1. tetragonal CuGaTi6 [I4/mmm, tetragonal]: r2SCAN meta-GGA volume 16 Å³/atom